Computed values

MoGaB [Cmcm, orthorhombic]
functional: a learned potential, quasi-harmonic to first order, on a structure that the potential relaxed and DFT didn't
αL (directional avg., 300 K, ML potential): 8.1 10⁻⁶/K
average coefficient of linear thermal expansion between 300 and 1000 K from a machine-learned interatomic potential: 9.1 10⁻⁶/K
MLIP-predicted mode-averaged Gruneisen parameter at room temperature: 1.82
(∂P/∂T)_V at room temperature from a machine-learned interatomic potential: 5.24 MPa/K
αa(300 K) from a machine-learned interatomic potential: 7.5 10⁻⁶/K
linear thermal expansion coefficient along the b axis at room temperature from a machine-learned potential: 12.1 10⁻⁶/K

LiSrPd [P4/nmm, tetragonal]
functional: PET-OMAD, quasi-harmonic to first order (on a structure that the potential relaxed and DFT didn't)
αL (directional avg., 300 K, ML potential): 20.6 10⁻⁶/K
MLIP-predicted mode-averaged Gruneisen parameter at room temperature: 1.21
αa(300 K) from a machine-learned interatomic potential: 10.1 10⁻⁶/K
linear thermal expansion coefficient along the b axis at room temperature from a machine-learned potential: 10.1 10⁻⁶/K
thermal expansion coefficient along the c axis at room temperature from a machine-learned potential: 41.7 10⁻⁶/K

layered lithium chromium oxide
functional: a learned potential, quasi-harmonic to first order, on a structure that the potential relaxed and DFT didn't
αL (directional avg., 300 K, ML potential): 12.7 10⁻⁶/K
MLIP-predicted mode-averaged Gruneisen parameter at room temperature: 1.43
(∂P/∂T)_V at room temperature from a machine-learned interatomic potential: 5.00 MPa/K
αa(300 K) from a machine-learned interatomic potential: 9.2 10⁻⁶/K
linear thermal expansion coefficient along the b axis at room temperature from a machine-learned potential: 9.2 10⁻⁶/K
thermal expansion coefficient along the c axis at room temperature from a machine-learned potential: 19.7 10⁻⁶/K

KCu4P2 [R-3m, rhombohedral]
functional: a learned potential, quasi-harmonic to first order, on a structure that the potential relaxed and DFT didn't
αL (directional avg., 300 K, ML potential): 20.8 10⁻⁶/K
MLIP-predicted mode-averaged Gruneisen parameter at room temperature: 1.64
(∂P/∂T)_V at room temperature from a machine-learned interatomic potential: 3.85 MPa/K
αa(300 K) from a machine-learned interatomic potential: 16.3 10⁻⁶/K
linear thermal expansion coefficient along the b axis at room temperature from a machine-learned potential: 16.3 10⁻⁶/K
thermal expansion coefficient along the c axis at room temperature from a machine-learned potential: 29.9 10⁻⁶/K